Relaxed structures from a DFT study of an As vacancy near the interface of Al2O3 on In0.5Ga0.5As(110)

They can include metastable forms and reference structures, such as a clean host or a free molecule. Learned potentials proposed many of the starting structures, and made any amorphous part.

A periodic cell (Al60As53Ga30H4In24O90, charge -2, net moment 1 μB), relaxed in r2SCAN:
261
Lattice="11.849 0 0 0 12.4576 0 0.4713 -0.3127 30.4117" pbc="T T T"
As 1.616 4.183 0.196
As 1.601 8.313 0.198
As 7.354 8.311 0.184
As 1.62 0.056 0.329
As 7.775 4.198 0.443
Ga 3.058 6.26 0.502
Ga 9.04 1.967 0.692
Ga 8.88 6.49 0.666
Ga 8.933 10.069 0.735
As 7.708 12.333 0.812
Ga 2.74 2.167 0.928
Ga 2.707 10.371 0.862
H 8.525 12.347 2.088
In 0.21 4.197 2.435
In 0.153 -0.018 2.529
In 6.08 4.247 2.533
In 0.252 8.293 2.466
In 6.043 8.289 2.484
As 4.399 6.251 2.589
As 10.411 6.267 2.575
As 4.382 10.337 2.641
In 5.831 0.021 2.736
As 10.46 2.103 2.668
As 4.425 2.195 2.691
As 10.425 10.32 2.659
As 7.608 8.336 4.607
As 1.699 0.032 4.667
As 7.575 0.041 4.719
Ga 8.984 2.113 4.707
As 1.655 4.214 4.671
As 7.632 4.196 4.651
Ga 3.092 6.249 4.681
Ga 9.011 6.275 4.668
As 1.701 8.316 4.656
Ga 3.046 10.399 4.742
Ga 8.972 10.411 4.693
Ga 3.03 2.15 4.783
As 4.44 6.268 6.722
In 6.029 8.35 6.728
In 11.915 8.359 6.729
In 11.947 0.06 6.761
As 10.333 2.123 6.779
In 6.038 4.192 6.77
In 11.935 4.202 6.814
As 10.328 6.271 6.752
As 4.439 10.439 6.769
As 10.319 10.453 6.752
In 6.022 0.087 6.858
As 4.391 2.145 6.854
Ga 3.046 6.255 8.762
As 1.665 8.35 8.796
As 7.628 8.365 8.8
Ga 3.026 10.428 8.817
Ga 8.923 10.486 8.826
As 1.673 0.06 8.854
Ga 9.05 2.176 8.933
As 7.601 4.198 8.872
Ga 8.98 6.273 8.857
As 7.588 0.136 8.952
Ga 3.003 2.176 8.96
As 1.624 4.232 8.951
As 4.401 6.277 10.794
As 4.446 10.431 10.83
In 11.897 0.143 10.941
As 10.376 6.252 10.895
In 6.013 8.323 10.874
In 11.87 8.411 10.877
As 10.294 10.5 10.855
In 5.888 0.155 11.02
As 10.504 2.365 10.964
In 5.948 4.174 10.951
As 4.205 2.201 11.146
In 0.506 4.504 11.435
Ga 2.708 6.119 12.618
Ga 8.998 2.099 12.927
As 1.696 8.376 12.883
Ga 3.117 10.386 12.893
Ga 8.832 10.402 12.856
As 1.699 -0.064 12.983
As 7.556 0.068 13.037
As 7.573 4.164 13.025
Ga 9.021 6.21 12.966
As 7.578 8.249 12.972
Ga 2.779 2.148 13.378
In 0.69 3.755 14.544
As 4.171 6.111 14.768
As 10.205 10.221 14.848
As 10.494 2.091 14.895
As 10.62 5.937 14.874
In 11.886 8.239 14.907
As 4.547 10.382 14.91
In 11.75 12.291 14.876
In 5.883 8.132 14.997
In 5.886 4.117 15.082
As 4.467 1.946 15.247
In 6.25 -0.036 15.359
Ga 2.579 6.422 16.624
Ga 2.95 10.284 16.742
As 1.551 -0.104 16.936
As 7.872 3.868 16.91
Ga 9.119 5.98 16.866
Ga 8.906 10.229 16.915
Ga 9.521 1.873 17.132
Ga 2.807 1.997 17.053
As 7.575 7.988 17.097
As 1.33 8.435 17.129
As 1.482 4.202 17.212
As 7.875 -0.009 17.456
H 3.894 10.376 18.022
H 7.265 3.997 18.297
O 3.605 6.588 18.25
O 10.343 9.911 18.265
O 10.765 2.698 18.402
O 9.994 5.463 18.799
O 3.418 1.367 18.924
Al 11.32 4.309 18.957
O 10.443 0.368 19.141
O 4.986 3.989 19.101
Al 11.015 11.26 19.175
Al 2.109 0.076 19.281
Al 3.768 5.202 19.304
Al 3.881 7.776 19.517
O 5.183 8.958 19.538
Al 7.066 8.359 19.555
Al 9.76 9.03 19.703
O 8.058 9.798 19.651
O 0.813 11.094 19.736
O 8.79 7.587 19.846
Al 11.154 1.737 19.935
Al 4.041 2.618 19.986
O 6.282 11.501 20.04
O 2.797 4.006 20.214
Al 9.03 5.948 20.196
O 1.107 1.295 20.265
Al 6.256 3.958 20.344
O 2.339 8.31 20.336
Al 4.872 10.543 20.291
O 3.222 11.23 20.27
O 5.953 2.24 20.407
O 0.784 5.67 20.416
O 7.367 5.323 20.501
O 4.525 6.412 20.455
Al 1.924 10.044 20.534
Al 6.335 0.61 20.73
O 10.964 3.546 20.672
O 11.309 8.466 20.663
Al 8.135 11.135 20.718
O 10.076 10.644 20.753
Al 0.83 7.344 20.886
O 8.058 0.455 21.114
O 6.708 7.876 21.343
Al 1.691 4.561 21.469
Al 5.937 6.257 21.55
O 10.686 1.174 21.715
O 3.563 2.087 21.681
Al 1.867 1.732 21.777
O 9.855 5.867 21.833
O 5.466 4.439 21.888
Al 11.202 9.885 21.951
O 5.273 0.356 22.066
O 1.212 9.898 22.148
O 5.001 10.121 22.077
Al 9.02 1.353 22.226
Al 10.249 4.133 22.194
O 7.778 10.415 22.358
O 1.15 3.149 22.509
Al 6.477 9.182 22.5
O 8.764 3.093 22.591
O 2.644 5.372 22.717
O 0.594 7.033 22.71
O 1.433 0.453 22.96
Al 4.849 1.915 22.982
Al 10.648 7.094 22.965
Al 11.484 0.373 23.059
O 5.203 6.545 23.126
O 10.442 8.823 23.168
Al 4.787 11.542 23.213
Al 4.349 4.97 23.309
O 11.056 11.187 23.275
O 8.953 0.381 23.713
O 11.141 4.329 23.702
Al 1.99 9.609 23.707
O 2.913 8.125 23.814
O 6.476 1.915 23.883
Al 1.982 6.566 23.896
Al 7.978 11.316 23.902
O 4.306 3.366 24.037
Al 7.618 3.258 24.092
O 6.167 8.676 24.145
O 3.243 10.831 24.125
O 4.115 0.678 24.15
O 6.286 11.631 24.176
Al 0.48 2.946 24.287
O 11.205 1.499 24.385
Al 4.553 7.596 24.374
Al 2.369 0.534 24.478
O 6.942 4.712 24.64
O 10.139 6.661 24.597
Al 10.738 9.987 24.575
O 3.632 5.979 24.899
O 0.718 9.631 24.9
O 8.881 10.219 24.933
O 2.086 2.205 24.955
Al 9.515 1.23 25.232
Al 11.245 5.291 25.241
Al 6.022 0.61 25.267
O 8.84 2.879 25.339
O 0.926 6.351 25.377
Al 3.718 2.757 25.573
O 12.104 3.801 25.845
Al 6.578 8.479 25.868
O 2.075 -0.237 26.028
O 7.736 0.443 25.972
Al 3.354 10.997 25.959
O 7.548 6.98 26.054
Al 9.3 7.002 26.137
O 4.845 8.141 26.096
O 5.037 1.767 26.33
Al 6.872 5.279 26.269
O 10.795 10.3 26.346
O 4.963 11.446 26.292
Al 3.803 5.577 26.632
O 3.01 3.955 26.734
O 10.222 5.619 26.75
O 2.548 9.677 26.805
Al 0.677 9.917 26.752
Al 9.005 10.075 26.764
O 10.102 1.391 26.883
O 7.158 9.79 26.896
Al 9.005 3.017 27.147
O 5.397 5.406 27.07
Al 1.197 6.788 27.12
Al 1.334 3.638 27.242
O 9.477 8.346 27.263
O 2.916 6.933 27.414
O 7.757 4.282 27.465
Al 3.764 8.532 27.492
O 12.167 8.248 27.565
Al 7.946 0.319 27.736
Al 5.787 10.706 27.677
Al 1.779 0.285 27.821
O 0.965 1.946 27.813
O 0.758 5.244 27.936
O 0.53 11.411 27.951
O 9.098 11.435 27.965
Al 4.982 1.184 28.081
O 3.421 0.504 28.226
O 6.305 -0.152 28.297
Al 11.105 1.823 28.253
O 8.058 1.972 28.281
O 10.423 3.479 28.311
Al 10.871 5.185 28.349
O 4.77 9.546 28.449
Al 10.683 8.234 28.616
Al 6.966 3.31 28.848
Al 10.751 11.454 28.78
O 5.443 2.557 29.006
O 10.518 6.588 29.339
O 10.731 0.661 29.491
O 10.596 9.791 29.485
H 4.579 5.943 29.744

A periodic cell (Al60As53Ga30H4In24O90, charge -2, net moment 1 μB), relaxed in r2SCAN:
261
Lattice="11.849 0 0 0 12.4576 0 0.4713 -0.3127 30.4117" pbc="T T T"
As 1.604 4.135 0.15
As 1.579 8.26 0.193
As 7.344 8.291 0.166
As 1.587 12.449 0.327
As 7.794 4.183 0.446
Ga 3.042 6.208 0.491
Ga 9.047 1.938 0.663
Ga 8.881 6.488 0.664
Ga 8.918 10.064 0.721
As 7.697 12.314 0.805
Ga 2.708 2.105 0.888
Ga 2.689 10.316 0.852
H 8.494 12.324 2.093
In 0.18 4.145 2.374
In 6.067 4.185 2.509
In 0.234 8.242 2.459
In 6.022 8.228 2.461
In 0.125 12.373 2.527
As 4.406 2.132 2.634
As 4.381 6.186 2.58
As 10.396 6.221 2.569
As 4.359 10.269 2.633
As 10.441 2.047 2.653
As 10.396 10.26 2.657
In 5.799 12.414 2.72
As 1.633 4.122 4.592
As 7.602 4.111 4.632
Ga 8.97 6.197 4.647
As 1.673 8.228 4.648
As 7.566 8.251 4.596
Ga 8.945 2.022 4.681
Ga 3.009 2.059 4.723
Ga 3.067 6.161 4.675
Ga 3.019 10.306 4.736
Ga 8.934 10.323 4.684
As 1.676 12.399 4.653
As 7.538 12.407 4.704
As 10.29 1.999 6.748
In 5.999 4.081 6.745
In 11.879 4.097 6.696
As 4.389 6.149 6.738
As 10.291 6.173 6.723
In 5.991 8.224 6.727
In 11.877 8.26 6.715
As 10.28 10.355 6.742
In 5.965 -0.053 6.832
In 11.922 -0.054 6.75
As 4.365 2.026 6.782
As 4.391 10.307 6.773
As 1.63 -0.043 8.842
Ga 8.904 1.953 8.84
As 7.577 4.046 8.832
As 1.582 4.112 8.796
Ga 8.956 6.116 8.839
Ga 2.989 6.169 8.799
As 7.616 8.227 8.784
As 1.624 8.251 8.783
Ga 2.989 10.338 8.841
Ga 8.898 10.345 8.828
Ga 2.99 2.074 8.882
As 7.451 -0.053 8.97
As 4.473 6.216 10.755
As 10.251 1.867 10.898
In 5.903 4.02 10.879
As 10.33 6.026 10.903
In 11.882 8.156 10.889
In 6.015 8.298 10.858
As 4.359 10.325 10.894
As 10.271 10.254 10.858
In 11.916 3.881 11.015
In 11.953 12.283 11.023
In 5.725 0.103 11.085
As 4.032 2.196 11.105
Ga 2.194 3.745 12.652
Ga 3.181 5.999 12.845
Ga 8.878 6.026 12.929
As 1.727 8.063 12.883
Ga 8.796 10.297 12.855
As 1.849 -0.031 12.956
Ga 8.859 1.929 12.971
As 7.455 3.997 13.026
As 7.546 8.147 12.974
Ga 2.961 10.248 12.968
As 7.414 -0.09 13.088
In 0.333 3.828 14.82
In 11.777 8.103 14.78
As 10.226 10.186 14.81
In 11.897 12.183 14.78
As 10.445 1.882 14.902
As 10.409 5.889 14.867
As 4.249 1.918 15.035
As 4.366 6.108 15.005
In 5.964 8.162 15.093
As 4.426 10.269 15.051
In 5.853 3.928 15.191
In 6.047 -0.006 15.421
Ga 2.519 6.317 16.637
Ga 2.692 9.937 16.771
Ga 9.05 5.965 16.946
Ga 8.963 10.238 16.904
Ga 2.86 1.895 17.007
As 7.885 3.808 16.963
As 1.561 12.199 17.011
As 1.027 8.164 17.075
Ga 9.508 1.816 17.178
As 7.632 8.025 17.156
As 1.464 4.11 17.263
As 7.836 -0.053 17.424
O 3.531 6.646 18.238
H 3.448 9.441 18.22
O 10.399 9.978 18.269
O 10.727 2.74 18.409
H 7.293 3.837 18.367
O 9.981 5.511 18.803
O 3.447 1.425 18.938
Al 11.3 4.345 18.956
O 10.457 0.426 19.12
O 5.006 4.102 19.096
Al 11.091 11.335 19.147
Al 2.153 0.135 19.312
Al 3.884 7.996 19.337
Al 3.831 5.355 19.364
Al 7.114 8.46 19.595
O 5.305 9.082 19.561
Al 9.808 9.123 19.721
O 8.115 9.892 19.666
O 0.849 11.173 19.823
Al 11.167 1.792 19.935
O 8.843 7.678 19.868
Al 4.054 2.724 19.964
O 6.338 11.6 20.072
O 2.834 4.129 20.213
Al 9.052 6.037 20.214
O 3.296 11.267 20.224
O 1.129 1.373 20.259
Al 6.28 4.062 20.333
O 2.349 8.376 20.333
O 5.969 2.342 20.423
O 0.78 5.747 20.443
O 4.593 6.624 20.379
Al 4.955 10.62 20.36
O 7.391 5.422 20.498
Al 1.983 10.102 20.555
Al 6.369 0.713 20.747
O 10.974 3.608 20.671
O 11.342 8.551 20.687
Al 8.191 11.235 20.727
O 10.124 10.739 20.76
Al 0.864 7.424 20.888
O 8.095 0.564 21.116
O 6.783 7.974 21.386
Al 1.714 4.653 21.47
Al 5.94 6.39 21.526
O 10.717 1.24 21.711
O 3.583 2.179 21.666
Al 1.889 1.82 21.771
O 9.887 5.949 21.842
O 5.455 4.572 21.851
Al 11.248 9.976 21.955
O 5.293 0.439 22.073
O 5.045 10.204 22.128
Al 9.058 1.445 22.234
Al 10.286 4.22 22.194
O 1.262 9.979 22.17
O 7.816 10.522 22.376
O 1.176 3.234 22.505
Al 6.535 9.271 22.536
O 8.801 3.181 22.601
O 2.668 5.462 22.72
O 0.625 7.124 22.725
O 1.469 0.535 22.954
Al 4.865 2.005 22.968
Al 10.68 7.187 22.965
Al 11.522 0.451 23.057
O 5.213 6.651 23.114
O 10.472 8.915 23.176
Al 4.818 11.636 23.241
Al 4.373 5.068 23.3
O 11.094 11.271 23.293
O 8.984 0.474 23.72
O 11.175 4.408 23.705
Al 2.016 9.69 23.727
O 2.942 8.213 23.847
O 6.503 2.012 23.874
Al 2.008 6.654 23.902
Al 8.008 11.414 23.922
O 4.334 3.456 24.024
Al 7.656 3.348 24.093
O 3.255 10.932 24.139
O 4.145 0.772 24.153
O 6.207 8.757 24.175
O 6.314 11.728 24.199
Al 0.515 3.028 24.285
O 11.24 1.582 24.38
Al 4.584 7.68 24.385
Al 2.401 0.601 24.476
O 6.965 4.792 24.646
O 10.172 6.742 24.599
Al 10.762 10.067 24.584
O 2.114 2.277 24.948
O 3.669 6.057 24.903
O 0.744 9.713 24.919
O 8.903 10.308 24.948
Al 9.561 1.318 25.229
Al 11.279 5.369 25.241
Al 6.068 0.73 25.253
O 8.873 2.961 25.343
O 0.958 6.426 25.387
Al 3.743 2.835 25.558
O 12.136 3.875 25.849
Al 6.604 8.547 25.893
O 2.098 -0.156 26.037
O 7.762 0.531 25.97
Al 3.364 11.064 25.974
O 7.574 7.047 26.067
Al 9.327 7.069 26.136
O 4.87 8.214 26.113
O 5.057 1.84 26.328
Al 6.896 5.35 26.279
O 4.969 11.491 26.316
O 10.813 10.358 26.36
Al 3.831 5.649 26.634
O 3.037 4.026 26.73
O 10.247 5.684 26.747
O 2.562 9.749 26.829
Al 0.691 9.981 26.765
Al 9.027 10.139 26.774
O 10.134 1.462 26.883
O 7.182 9.856 26.922
O 5.422 5.477 27.082
Al 1.225 6.855 27.131
Al 9.029 3.086 27.15
Al 1.363 3.705 27.249
O 9.496 8.407 27.27
O 2.944 7.002 27.423
O 7.778 4.347 27.472
Al 3.787 8.601 27.503
O 12.187 8.311 27.576
Al 7.958 0.383 27.731
Al 5.8 10.765 27.694
Al 1.794 0.356 27.814
O 0.98 2.009 27.812
O 0.784 5.311 27.944
O 0.533 11.492 27.953
O 9.116 11.507 27.97
Al 4.994 1.247 28.077
O 6.32 -0.086 28.3
O 3.427 0.586 28.255
Al 11.124 1.894 28.258
O 8.082 2.033 28.276
O 10.441 3.547 28.317
Al 10.896 5.249 28.345
O 4.79 9.602 28.479
Al 10.701 8.287 28.62
Al 6.984 3.364 28.843
Al 10.759 11.516 28.793
O 5.46 2.62 28.997
O 10.53 6.639 29.343
O 10.721 0.74 29.506
O 10.601 9.845 29.488
H 4.569 5.903 29.741

A periodic cell (Al60As53Ga30H4In24O90, charge -2, net moment 1 μB), relaxed in r2SCAN:
261
Lattice="11.849 0 0 0 12.4576 0 0.4713 -0.3127 30.4117" pbc="T T T"
As 1.613 4.181 0.197
As 1.598 8.312 0.198
As 7.353 8.31 0.183
As 1.618 0.055 0.33
As 7.777 4.197 0.444
Ga 3.055 6.259 0.502
Ga 9.043 1.965 0.686
Ga 8.88 6.49 0.666
Ga 8.931 10.07 0.734
As 7.706 12.333 0.814
Ga 2.738 2.165 0.929
Ga 2.703 10.37 0.863
H 8.523 12.347 2.09
In 0.207 4.195 2.436
In 0.15 -0.02 2.529
In 6.079 4.245 2.532
In 0.25 8.291 2.466
In 6.04 8.287 2.482
As 4.397 6.249 2.589
As 10.409 6.266 2.576
As 4.38 10.335 2.641
In 5.827 0.02 2.736
As 10.458 2.101 2.667
As 4.422 2.194 2.691
As 10.422 10.318 2.659
As 7.604 8.333 4.607
As 1.695 0.029 4.668
As 7.571 0.038 4.719
Ga 8.98 2.11 4.705
As 1.651 4.211 4.671
As 7.629 4.192 4.65
Ga 3.089 6.246 4.681
Ga 9.007 6.272 4.667
As 1.697 8.313 4.657
Ga 3.042 10.396 4.742
Ga 8.967 10.408 4.692
Ga 3.026 2.148 4.783
As 4.435 6.263 6.723
In 6.024 8.346 6.728
In 11.911 8.355 6.728
In 11.942 0.055 6.761
As 10.328 2.119 6.779
In 6.034 4.188 6.769
In 11.931 4.198 6.815
As 10.323 6.267 6.752
As 4.435 10.435 6.77
As 10.314 10.449 6.751
In 6.017 0.083 6.858
As 4.387 2.141 6.854
Ga 3.04 6.25 8.763
As 1.66 8.345 8.795
As 7.623 8.36 8.801
Ga 3.021 10.423 8.818
Ga 8.918 10.481 8.826
As 1.667 0.055 8.853
Ga 9.044 2.171 8.932
As 7.596 4.194 8.871
Ga 8.975 6.269 8.856
As 7.583 0.131 8.951
Ga 2.998 2.171 8.96
As 1.618 4.228 8.952
As 4.395 6.271 10.795
As 4.441 10.425 10.832
In 11.893 0.137 10.941
In 5.943 4.168 10.949
As 10.37 6.247 10.895
In 6.008 8.317 10.875
In 11.866 8.405 10.876
As 10.29 10.495 10.855
In 5.883 0.149 11.02
As 10.497 2.357 10.962
As 4.2 2.195 11.144
In 0.498 4.496 11.437
Ga 2.705 6.114 12.622
Ga 8.993 2.092 12.926
As 1.692 8.37 12.881
Ga 3.113 10.38 12.897
Ga 8.827 10.397 12.856
As 1.696 -0.069 12.982
As 7.55 0.061 13.038
As 7.567 4.157 13.022
Ga 9.014 6.203 12.964
As 7.573 8.244 12.973
Ga 2.777 2.142 13.377
In 0.691 3.749 14.54
As 4.167 6.107 14.771
As 10.204 10.217 14.846
As 10.492 2.087 14.891
As 10.613 5.927 14.868
In 11.876 8.228 14.9
As 4.538 10.375 14.92
In 11.749 12.287 14.875
In 5.88 8.128 15.002
In 5.883 4.113 15.081
As 4.465 1.941 15.247
In 6.246 -0.042 15.362
Ga 2.575 6.418 16.626
Ga 2.929 10.268 16.743
As 1.548 -0.108 16.938
As 7.867 3.868 16.909
Ga 9.116 5.979 16.862
Ga 8.91 10.226 16.915
Ga 9.512 1.873 17.124
Ga 2.805 1.995 17.052
As 7.576 7.988 17.099
As 1.309 8.42 17.126
As 1.479 4.198 17.212
As 7.877 -0.014 17.456
H 3.857 10.334 18.036
H 7.26 3.999 18.295
O 3.603 6.593 18.252
O 10.347 9.911 18.266
O 10.755 2.691 18.398
O 9.991 5.461 18.795
O 3.419 1.37 18.922
Al 11.311 4.301 18.945
O 10.442 0.364 19.149
O 4.988 3.995 19.101
Al 11.022 11.259 19.174
Al 2.112 0.079 19.282
Al 3.77 5.208 19.307
Al 3.885 7.784 19.515
O 5.19 8.963 19.541
Al 7.071 8.363 19.557
Al 9.765 9.033 19.706
O 8.063 9.801 19.653
O 0.82 11.096 19.737
O 8.796 7.59 19.846
Al 11.154 1.735 19.935
Al 4.043 2.621 19.984
O 6.287 11.506 20.041
O 2.8 4.009 20.214
Al 9.034 5.95 20.195
O 1.108 1.298 20.264
Al 6.258 3.962 20.344
O 2.345 8.319 20.336
Al 4.879 10.547 20.297
O 3.229 11.238 20.274
O 5.956 2.243 20.403
O 0.796 5.681 20.422
O 7.37 5.327 20.5
O 4.529 6.419 20.455
Al 1.932 10.051 20.538
Al 6.34 0.615 20.732
O 10.967 3.55 20.666
O 11.314 8.469 20.667
Al 8.142 11.139 20.719
O 10.081 10.645 20.755
Al 0.838 7.352 20.89
O 8.062 0.459 21.116
O 6.713 7.88 21.345
Al 1.696 4.567 21.47
Al 5.941 6.262 21.55
O 10.689 1.181 21.717
O 3.566 2.09 21.679
Al 1.87 1.736 21.776
O 9.86 5.87 21.831
O 5.469 4.443 21.888
Al 11.206 9.889 21.953
O 5.279 0.36 22.068
O 5.006 10.125 22.081
Al 9.023 1.358 22.228
Al 10.255 4.137 22.191
O 1.217 9.902 22.15
O 7.782 10.419 22.36
O 1.153 3.153 22.508
Al 6.483 9.186 22.502
O 8.768 3.098 22.591
O 2.649 5.375 22.72
O 0.599 7.041 22.714
O 1.437 0.458 22.96
Al 4.852 1.919 22.982
Al 10.652 7.099 22.965
Al 11.488 0.377 23.06
O 5.207 6.549 23.127
O 10.445 8.828 23.171
Al 4.791 11.547 23.216
Al 4.353 4.974 23.31
O 11.06 11.192 23.276
O 8.957 0.386 23.715
O 11.145 4.333 23.7
Al 1.994 9.613 23.71
O 2.918 8.13 23.816
O 6.479 1.92 23.883
Al 1.986 6.57 23.898
Al 7.982 11.321 23.903
O 4.309 3.37 24.037
Al 7.621 3.263 24.092
O 6.172 8.679 24.147
O 3.245 10.836 24.127
O 4.118 0.682 24.15
O 6.29 11.635 24.178
Al 0.484 2.951 24.286
O 11.209 1.503 24.387
Al 4.557 7.599 24.376
Al 2.372 0.538 24.478
O 6.944 4.716 24.641
O 10.142 6.664 24.596
Al 10.741 9.992 24.576
O 3.637 5.984 24.901
O 0.721 9.635 24.902
O 8.884 10.224 24.934
O 2.089 2.209 24.955
Al 9.519 1.235 25.232
Al 11.249 5.295 25.24
Al 6.026 0.615 25.269
O 8.844 2.884 25.339
O 0.929 6.355 25.378
Al 3.721 2.761 25.573
O 12.107 3.805 25.845
Al 6.581 8.484 25.87
O 2.078 -0.233 26.029
O 7.739 0.448 25.973
Al 3.357 11.002 25.961
O 7.551 6.984 26.054
Al 9.304 7.006 26.136
O 4.848 8.147 26.097
O 5.039 1.772 26.331
Al 6.876 5.284 26.27
O 10.798 10.305 26.347
O 4.967 11.452 26.294
Al 3.807 5.582 26.634
O 3.013 3.96 26.735
O 10.225 5.623 26.75
O 2.55 9.683 26.808
Al 0.68 9.922 26.753
Al 9.009 10.079 26.764
O 10.105 1.395 26.884
O 7.162 9.795 26.898
Al 9.008 3.021 27.147
O 5.401 5.412 27.072
Al 1.2 6.792 27.121
Al 1.337 3.643 27.241
O 9.48 8.35 27.263
O 2.919 6.938 27.415
O 7.76 4.287 27.466
Al 3.767 8.537 27.493
O 12.17 8.253 27.566
Al 7.949 0.323 27.737
Al 5.79 10.711 27.678
Al 1.781 0.29 27.822
O 0.968 1.951 27.814
O 0.761 5.249 27.936
O 0.531 11.418 27.952
O 9.1 11.44 27.966
Al 4.984 1.188 28.081
O 3.423 0.509 28.227
O 6.308 -0.147 28.298
Al 11.107 1.828 28.254
O 8.061 1.977 28.281
O 10.426 3.484 28.311
Al 10.874 5.189 28.349
O 4.773 9.551 28.451
Al 10.686 8.238 28.616
Al 6.968 3.315 28.848
Al 10.752 11.458 28.782
O 5.446 2.562 29.006
O 10.52 6.592 29.339
O 10.73 0.668 29.494
O 10.597 9.795 29.485
H 4.577 5.945 29.745
